First-principles data

With HSE06 hybrid DFT, we obtain for Sb on B's site beside a vacancy of N in free-standing monolayer h-BN (remark: depends on the cell's size; a lower bound, as the guest's own compounds aren't counted; not checked against measurements) an E^f[D^0] at the B-rich limit, with solid Sb as the Sb reservoir of 6.45 eV and an E^f[D^0] at the N-rich limit, with solid Sb as the Sb reservoir of 6.45 eV.
With r2SCAN+rVV10, we obtain for intralayer interstitial Mo in free-standing monolayer WSe2 (2H phase) (remark: the same atoms are lower as another defect; not checked against measurements) a defect formation energy in the neutral charge state, with the Mo chemical potential set by bcc Mo of 5.16 eV.
Calculations on Cl on S's site in free-standing monolayer MoS2 (2H) under 4% biaxial tension with rev-vdW-DF2 (remark: depends on the cell's size; a carrier spreads over the cell; a lower bound, as the guest's own compounds aren't counted; not checked against measurements) yield a formation energy at q = 0 under molybdenum-rich conditions with Cl2 gas as the chlorine source of -0.50 eV and a formation energy at q = 0 under sulfur-rich conditions with Cl2 gas as the chlorine source of 0.77 eV.
Calculations on Pt on Te's site in free-standing monolayer 2H-MoTe2 with rev-vdW-DF2 (remark: a lower bound, as the guest's own compounds aren't counted; not checked against measurements) yield an energy of formation when neutral, molybdenum-rich, taking platinum from its fcc crystal of 1.87 eV and an energy of formation when neutral, tellurium-rich, taking platinum from its fcc crystal of 2.14 eV.
Calculations on W-substitutional Ir in freestanding ML 2H-WS2 with rev-vdW-DF2 (remark: a lower bound, as the guest's own compounds aren't counted; not checked against measurements) yield an energy of formation when neutral, tungsten-rich, taking iridium from its fcc crystal of 4.15 eV and an energy of formation when neutral, sulfur-rich, taking iridium from its fcc crystal of 1.66 eV.
Calculations on Se-substitutional Ag in freestanding ML 2H-MoSe2 with HSE06 hybrid DFT (remark: a lower bound, as the guest's own compounds aren't counted; not checked against measurements) yield an energy of formation when neutral, molybdenum-rich, taking silver from its fcc crystal of 1.91 eV and an energy of formation when neutral, selenium-rich, taking silver from its fcc crystal of 3.06 eV.